1. MgPdPt in Pnma: r²SCAN mean Bader basin volume (Mg) 5.3 Å³, mean Bader basin volume (Pd) 18.9 Å³, mean Bader basin volume (Pt) 22.3 Å³
2. triclinic MgIn4Bi3 in P-1, #2: r2SCAN+rVV10 electrons per atom (filled shells, In 5s) 1.4, band centre from the Fermi level (filled shells, In 5s) -4.93 eV, electrons per atom (filled shells, In 5p) 1.8, electrons per atom (filled shells, Bi 6s) 1.8, band centre from the Fermi level (filled shells, Bi 6s) -10.74 eV, electrons per atom (filled shells, Bi 6p) 3.3
3. IrH2Br6 in C2/c: r2SCAN+rVV10 nearest neighbours (H–Br) 1.45 Å, nearest neighbours (Ir–Br) 2.42 Å
4. tetragonal Ba4AgIn in P4/mmm, #123: r²SCAN width of hyperbolic range 0.00 eV, mean interband ε2 from 800 to 2500 nm 25